| compound | theory | remark | result |
|---|---|---|---|
| I4/mmm Ba<sub>3</sub>In<sub>2</sub>O<sub>6</sub>(001) covered by Fm-3m NbN(100) | r²SCAN+rVV10 | - | shortest interatomic distance across the interface 2.00 Å; interface dipole 1.29 eV |
| Br impurity in Cu at T = 550 K | r2SCAN | - | GB segregation free energy -1.14 eV; most negative segregation energy -1.35 eV; volume change per dissolved impurity atom 11.8 Å³ |
| Cmc2<sub>1</sub> SrBi<sub>2</sub>Ta<sub>2</sub>O<sub>9</sub>(110) covered by Pmmn Cu<sub>3</sub>Sn(001) | r²SCAN+rVV10 | this method failed a lab check: work of separation | interface separation energy 0.783 J/m² |
| R-3m KLuS2(10-14) on Fd-3m Si(110) | r²SCAN+rVV10 with HSE06 band edges | - | valence band offset E<sub>v</sub>(film) − E<sub>v</sub>(substrate) -1.48 eV; conduction band offset E<sub>c</sub>(film) − E<sub>c</sub>(substrate) 0.688 eV |